- SrBiS2F, 2D form: SCAN conduction band minimum below the vacuum level 4.40 eV
- SrLaPd4As4 [C2/m]: GGA-PBE average DOS within approximately ±0.2 eV of the Fermi level 0.373 states/eV per atom